Simulation summary

LaNiC in P42/mmc was studied in DFT (r2SCAN), where its absorptive part of the interband relative permittivity at 3 eV equals 10 and its absorptive part of the interband relative permittivity at 5 eV equals 5.5.
Within r2SCAN+rVV10, K3MnSc3Se8 (potassium manganese scandium selenide) in R-3m is found to have a magnetization M of 0.00 μB/atom.